First-principles data

With rVV10, we obtain for trigonal HfMoS₂Te₂ [P3m1] a lowest optical-branch frequency at the BZ center (negative for an imaginary mode) of 20.11 1/cm.
With PBEsol, we obtain for β-SrBr₂ a κl,avg (300 K) of 1.576 W m⁻¹ K⁻¹ and a mean phonon thermal conductivity κph at 300 K, excluding phonon-isotope scattering of 1.578 W m⁻¹ K⁻¹.
With PET-OMat-S (machine-learned potential), we obtain for Zr4Nb3 [I4/mmm] a formation energy of 0.11 eV atom⁻¹.
Calculations on rhombohedral CaPdBi₂O₆ [R3] with WC yield a cell volume per atom of 13.9 Å3/atom.
Calculations on tetragonal Ca₂InO₃Cl [P4/nmm] with PBEsol (remark: without LO-TO splitting) yield a maximum zone-center phonon frequency (no LO-TO splitting) of 685 1/cm.
Calculations on monoclinic ZnInGaTe₂Se₂ [C2] with PBEsol yield a direction-averaged hole mass mh (harmonic mean) of 0.156 m₀, a frequency of the highest optical mode at Γ in the computed cell of 223.9 1/cm, a ΔH_mix relative to ZnIn₂Te₂Se₂ (C2) and ZnGa₂Te₂Se₂ (C2) of 6.497 meV per atom, a Voigt–Reuss–Hill shear modulus of 18.74 GPa, a VRH Young's modulus of 47.65 GPa and a Poisson's ratio (Hill) of 0.271.
With r2SCAN, we obtain for MoNi4 [I4/m] (-3% biaxial strain in the (001) plane) (remark: without LO-TO splitting) a maximum zone-center phonon frequency (no LO-TO splitting) of 286 1/cm.
With SG4, we obtain for orthorhombic Ba₃TaN₃ [Cmcm] a calculated bandgap of 0.41 eV.